DFT results

PBEsol+D3(BJ) gives triclinic Al$_{2}$SnIBr$_{5}$ (space group P1) (remark: doubtful: it includes the strain energy of another functional's geometry) an alloy formation enthalpy from the R3 parent compounds Al$_{2}$SnI$_{6}$ and Al$_{2}$SnBr$_{6}$ of 3.291 meV/atom.